Simulation summary

LaLuV2O8 [I-4m2] by HSE06 (remark: doubtful: it includes the strain energy of another functional's geometry) => energy of mixing from LaVO4 and LuVO4 in the I41/amd structure 25.72 meV/atom